Formula; Case; Functional; Remark; Result
amorphous In2O3; "In atom (bonded to 6 O; 2.84 Å from the defect) at interstitial H (charge -1; as a hydroxyl; nearest metals In at 2.6 Å, In at 2.7 Å, In at 2.8 Å, In at 2.8 Å and In at 3.1 Å)"; LAK on r2SCAN geometries; "such values missed their lab check, which had only other elements; a learned potential made the glass; it may ionize in a larger cell; metals trap two of the electrons, and in HSE06 such forms are almost never as stable as charge +1; includes a lasting rearrangement of the glass"; quadrupole coupling constant C_Q of ¹¹⁵In -185 MHz
amorphous In-Ga-Zn oxide (In:Ga:Zn = 2:2:1); In atom (bonded to 6 O at 2.14 to 2.32 Å), defect-free, quenched sample 1; LAK on r2SCAN geometries; "such values missed their lab check, which had only other elements; a learned potential made the glass"; quadrupole coupling constant C_Q of ¹¹⁵In 120 MHz
amorphous ternary oxide containing indium and gallium in a mole ratio of 2 to 1; In atom (bonded to 6 O at 2.11 to 2.34 Å), pristine structure from quench run 1; LAK on r2SCAN geometries; "such values missed their lab check, which had only other elements; a learned potential made the glass"; quadrupole coupling constant C_Q of ¹¹⁵In -92 MHz
amorphous mixed oxide of indium, gallium and zinc in the atomic proportions 3:1:1; "In atom (bonded to 6 O; 3.68 Å from the defect) at interstitial H (charge -1; as a hydroxyl; nearest metals In at 2.5 Å, In at 2.6 Å, In at 2.7 Å, Zn at 2.8 Å and In at 2.8 Å)"; LAK on r2SCAN geometries; "such values missed their lab check, which had only other elements; a learned potential made the glass; metals trap two of the electrons, and in HSE06 such forms are almost never as stable as charge +1; includes a lasting rearrangement of the glass"; quadrupole coupling constant C_Q of ¹¹⁵In 94 MHz
amorphous mixed oxide of indium, gallium and zinc in the atomic proportions 10:1:1; "In atom (bonded to 6 O; 2.60 Å from the defect) at interstitial H (charge +1; as a hydroxyl; nearest metals In at 2.6 Å, In at 2.6 Å, Ga at 2.7 Å, In at 3.1 Å and Zn at 3.2 Å)"; HSE06 on r2SCAN geometries; "such values missed their lab check, which had only other elements; a learned potential made the glass"; quadrupole coupling constant C_Q of ¹¹⁵In 152 MHz
glassy InGaZnO4; "In atom (bonded to 6 O; 3.63 Å from the defect) at an O vacancy holding one H (charge -1; as H on metal; the missing O was bonded to 1 In and 3 Ga; nearest metals Ga at 2.0 Å, Ga at 2.2 Å, Ga at 2.5 Å, In at 2.5 Å and In at 2.9 Å)"; LAK on r2SCAN geometries; "such values missed their lab check, which had only other elements; a learned potential made the glass; metals trap two of the electrons, and in HSE06 such forms are almost never as stable as charge +1"; quadrupole coupling constant C_Q of ¹¹⁵In 225 MHz
amorphous In-Ga oxide (In:Ga = 1:2); In atom (bonded to 6 O at 2.13 to 2.31 Å), defect-free, quenched sample 1; HSE06 on r2SCAN geometries; "such values missed their lab check, which had only other elements; a learned potential made the glass; the sign means little, as η is near 1"; quadrupole coupling constant C_Q of ¹¹⁵In 163 MHz
amorphous ternary oxide containing indium and zinc in a mole ratio of 5 to 1; "In atom (bonded to 6 O; 3.90 Å from the defect) at an O vacancy holding two H (charge +2; as one H on metal and a hydroxyl; the missing O was bonded to 4 In and 1 Zn; nearest metals Zn at 2.0 Å, In at 2.3 Å, In at 2.6 Å, In at 2.7 Å and In at 2.8 Å)"; LAK on r2SCAN geometries; "such values missed their lab check, which had only other elements; a learned potential made the glass"; quadrupole coupling constant C_Q of ¹¹⁵In -162 MHz
amorphous mixed oxide of indium, gallium and zinc in the atomic proportions 1:4:1; "In atom (bonded to 5 O; 3.93 Å from the defect) at interstitial H (charge -1; as a hydroxyl; nearest metals Ga at 2.4 Å, Ga at 2.5 Å, In at 2.6 Å, Ga at 2.7 Å and In at 2.9 Å)"; HSE06 on r2SCAN geometries; "such values missed their lab check, which had only other elements; a learned potential made the glass; metals trap two of the electrons, and in HSE06 such forms are almost never as stable as charge +1; includes a lasting rearrangement of the glass"; quadrupole coupling constant C_Q of ¹¹⁵In 228 MHz
amorphous mixed oxide of indium, gallium and zinc in the atomic proportions 4:2:3; In atom (bonded to 6 O at 2.12 to 2.39 Å), pristine structure from quench run 4; LAK on r2SCAN geometries; "such values missed their lab check, which had only other elements; a learned potential made the glass"; quadrupole coupling constant C_Q of ¹¹⁵In -181 MHz
amorphous mixed oxide of indium, gallium and zinc in the atomic proportions 4:1:1; "In atom (bonded to 6 O; 3.48 Å from the defect) at an O vacancy holding one H (charge -1; as H on metal; the missing O was bonded to 4 In; nearest metals In at 1.8 Å, In at 2.0 Å, In at 2.6 Å, In at 2.8 Å and In at 3.4 Å)"; HSE06 on r2SCAN geometries; "such values missed their lab check, which had only other elements; a learned potential made the glass; it may ionize in a larger cell; metals trap two of the electrons, and in HSE06 such forms are almost never as stable as charge +1"; quadrupole coupling constant C_Q of ¹¹⁵In 104 MHz
amorphous mixed oxide of indium, gallium and zinc in the atomic proportions 1:3:2; "In atom (bonded to 5 O; to 6 O without the defect; 2.76 Å from the defect) at interstitial H (charge -1; as H on metal; nearest metals Zn at 1.9 Å, In at 1.9 Å, Ga at 2.6 Å, In at 2.8 Å and Zn at 2.8 Å)"; HSE06 on r2SCAN geometries; "such values missed their lab check, which had only other elements; a learned potential made the glass; usually not the lowest form at this charge; includes a lasting rearrangement of the glass"; quadrupole coupling constant C_Q of ¹¹⁵In 191 MHz
amorphous In-Ga oxide (In:Ga = 3:1); "In atom (bonded to 6 O; 3.36 Å from the defect) at interstitial H (charge -1; as H on metal; nearest metals In at 1.9 Å, In at 2.0 Å, Ga at 3.0 Å, In at 3.1 Å and In at 3.4 Å)"; HSE06 on r2SCAN geometries; "such values missed their lab check, which had only other elements; a learned potential made the glass; usually not the lowest form at this charge; includes a lasting rearrangement of the glass"; quadrupole coupling constant C_Q of ¹¹⁵In 61 MHz
amorphous In-Ga-Zn oxide (In:Ga:Zn = 2:1:1); "In atom (bonded to 5 O; 3.90 Å from the defect) at an O vacancy holding two H (charge 0; as two H on metals; the missing O was bonded to 1 In, 1 Ga and 2 Zn; nearest metals In at 1.9 Å, Ga at 2.0 Å, Zn at 2.1 Å, Zn at 2.2 Å and Zn at 3.6 Å)"; HSE06 on r2SCAN geometries; "such values missed their lab check, which had only other elements; a learned potential made the glass"; quadrupole coupling constant C_Q of ¹¹⁵In -303 MHz
amorphous mixed oxide of indium, gallium and zinc in the atomic proportions 2:1:3; "In atom (bonded to 6 O; 3.88 Å from the defect) at an O vacancy holding two H (charge +2; as one H on metal and a hydroxyl; the missing O was bonded to 1 In and 3 Zn; nearest metals Zn at 1.7 Å, Zn at 2.2 Å, Zn at 2.2 Å, In at 2.5 Å and Zn at 3.0 Å)"; LAK on r2SCAN geometries; "such values missed their lab check, which had only other elements; a learned potential made the glass"; quadrupole coupling constant C_Q of ¹¹⁵In 292 MHz
amorphous In-Zn oxide (In:Zn = 1:1); "In atom (bonded to 5 O; 2.74 Å from the defect) at an O vacancy holding two H (charge 0; as two H on metals; the missing O was bonded to 3 In and 1 Zn; nearest metals Zn at 1.9 Å, In at 2.1 Å, In at 2.2 Å, In at 2.7 Å and Zn at 3.2 Å)"; r²SCAN; "such values missed their lab check, which had only other elements; a learned potential made the glass"; "quadrupole coupling constant C_Q of ¹¹⁵In -310 MHz; quadrupole asymmetry parameter η 0.40"